Simulation summary

1. SiI4(ads) on a-SiO2, OH site density 4.1 /nm², coverage 0.69 per nm², intact: r2SCAN+rVV10 (remark: this method missed its lab check; one small patch, and a learned potential made the glass; the surface is metastable, as it has a lower form) E_ads (negative for stable adsorption) -0.79 eV
2. HexSH adsorbed on Si(100)-(2×1), with one Cl on each dimer atom, coverage 0.85 per nm², intact: ωB97M-V//r2SCAN+rVV10 (remark: not checked against measurements) E_ads (negative for stable adsorption) -0.51 eV
3. SiH3(NEt2) adsorbed on hydroxylated monoclinic HfO2(-111), with 2.3 terminal OH and 2.3 bridging OH per nm², coverage 0.76 per nm², intact: rev-vdW-DF2//r2SCAN+rVV10 (remark: not checked against measurements) E_ads (negative for stable adsorption) -1.08 eV
4. NMe3 adsorbed on fluorinated α-Al2O3(0001), with 15.3 bridging F per nm², coverage 0.73 per nm², intact: ωB97M-V//r2SCAN+rVV10 (remark: not checked against measurements) E_ads (negative for stable adsorption) -0.49 eV